AlF3, recoiling F atom, α-AlF3 structure, bonded to 2 Al, 176-atom cell at 0 K, kicked about 3° off the line of one of its bonds, towards that neighbour, 3° from pointing at a bonded neighbour, 124° from the c axis, on a line that passes 0.1 Å from the Al atom 1.8 Å ahead | r2SCAN molecular dynamics | maximum kinetic energy of any atom other than the PKA at a recoil energy of 61.6 eV 46.0 eV
B diffusion along the coincidence interface of Cu(111) with Ti-terminated TiN(111), matched at 4:3 surface cells, rotated by 30°, TiN strained by -2.4% and -2.4% | r²SCAN (remark: this method missed its lab check; an idealized interface) | Q ∥ [-101] (incl. any defect formation) 0.82 eV | Q ∥ [1-21] (incl. any defect formation) 0.82 eV | change in diffusion activation energy from bulk to boundary (direction of lowest activation energy) -0.14 eV | activation energy in the easiest direction minus the bulk value, plus the segregation energy -1.51 eV
diamond (carbon), (Al_C + Al_C) complex, net charge 0 e | r²SCAN (remark: such values missed their lab check; one k-point can split like atoms by about 0.3 eV) | C 1s binding-energy shift from the defect-free crystal in the initial-state approximation (average of 3 atoms 1.7 Å from the defect center) -1.04 eV | mean initial-state C 1s binding energy shift from the pristine crystal for 3 atoms at 2.6 Å from the defect centre, 3rd highest in value of 3 inequivalent sets there -2.52 eV | initial-state C 1s core-level binding-energy shift relative to the perfect crystal, averaged over 2 atoms 2.6 Å from the defect center (2nd highest value among 3 site types at that distance) -0.06 eV | initial-state ΔE_B(C 1s) w.r.t. perfect crystal (mean of 3 atoms at r = 2.6 Å from defect center, highest-valued of 3 site types at this r) 1.41 eV | C 1s binding-energy shift from the defect-free crystal in the initial-state approximation (average of 3 atoms 3.0 Å from the defect center) 1.30 eV
amorphous oxide with a metal composition of In:Ga:Zn = 3:1:1, In atom (neighbours O at 2.09, 2.09, 2.12, 2.25, 2.37 and 2.63 Å; nearest metal Zn at 3.10 Å; 4.82 Å from the defect) at an O vacancy with one H 2.2 Å away (charge 0; as H on metal; the missing O was bonded to 2 In and 1 Ga; the metals nearest to the vacant site are In at 1.7 Å, Ga at 1.9 Å, In at 2.9 Å, Zn at 3.2 Å and In at 3.4 Å) | HSE06 on r2SCAN geometries (remark: a learned potential made the glass; it may ionize in a larger cell; this form is never the stable one in HSE06) | s-projected atomic spin population (PAW sphere) 0.006 electrons | n_p↑ − n_p↓ within the atomic PAW sphere 0.002 electrons | d spin density integrated over the atom's PAW sphere 0.000 electrons
R-3c α-Ga2O3 with 1.56% Ta_Ga (Ta concentration 6.5×10²⁰ cm⁻³), neutral dopants repeated periodically, r2SCAN lattice constants of the undoped host, site symmetry 1, SOC neglected | r²SCAN (remark: the same calculation in HSE06 missed its lab check; another form is close in energy, and other methods may prefer it) | Fermi level with the valence band maximum set to zero 4.426 eV | optical (conductivity) effective mass of electrons 0.382 m0 | intraband plasma frequency 1.53 eV
bare Ta(110), reaction F* + SiF3* → SiF4 (ligand's removal by a reducing agent's fragment; following SiF4 → SiF3* + F*; the grafted Si is bonded to three Ta of the surface), 1.23 nm² cell | rev-vdW-DF2//r2SCAN+rVV10 (remark: not checked against measurements; its electronic state is in doubt; other bonds change too) | E_rxn to fully separated products 1.81 eV | energy change of reaction up to the adsorbed products 0.08 eV | E_des (product) 1.73 eV
In-Zn-O in the amorphous phase (In:Zn at. ratio 5:1), In atom (bonded to 5 O at 2.07 to 2.20 Å), sample 5, generated by quenching, no defect introduced | r2SCAN with semicore states (remark: such values missed their lab check, which had only other elements; a learned potential made the glass) | QCC C_Q for In-115 137 MHz
AlN (10-10) slab with every top Al bonded to one F and every top N to one H, after 2.2 N/nm² were exchanged, each N for 3 F, surface unit cell of 0.93 nm² | rev-vdW-DF2//r2SCAN+rVV10 (remark: a rebuilt layer, which a real surface needn't reach) | modification-induced vacuum level shift, measured against the potential deep inside the slab 0.27 eV
the aqueous oxidation of the Ge-Si bond of Ge(SiH3)(OH)2-SiH3 (a cluster model of SiGe) by H2SO5, 3 further explicit waters, etchant at 1 mol/L, its parts already together, multistep oxidation | ωB97M-V/C-PCM//B3LYP-D4 (remark: this method missed its lab check) | complexation free energy at 25 °C (reactant complex minus separated reactants) 0.6 kJ/mol
breaking of the Si-C linkage in SiF3-CH2SiH3 (model of SiC or SiCO) by two HF molecules, aqueous, associative route in 1 M pre-associated etchant with 3 extra explicit solvent waters | ωB97M-V/SMD//B3LYP-D4 (remark: this method missed its lab check; the change with temperature is unreliable) | ΔG‡ at 80 °C (maximum rise in G from the reactants or any prior minimum) 150.7 kJ/mol | log10 of the per-bond transition state theory rate in s⁻¹ at 80 °C with 1 M preformed etchant complex -9.4
decomposition of surface-bound CH2CCHCCH to surface-bound CH2CCH and CHC on aluminum-terminated NiAl(100) | optB88-vdW//rev-vdW-DF2 (remark: the same calculation in rev-vdW-DF2 missed its lab check) | E_TS − E_IS, with the adsorbed reactant as initial state 1.37 eV | transition-state energy referenced to the vapor-phase reactant -3.19 eV
homogeneous gas reaction Si(OCH3)4 + OH → Si(OCH2)(OCH3)3 + H2O (abstraction route) | ωB97X-D3(BJ) | activation entropy ΔS‡ at 298 K and 1 bar for the doublet pathway from isolated reactants -136.2 J/(mol K) | change in zero-point energy on going from the free reactants to the doublet transition state -2.7 kJ/mol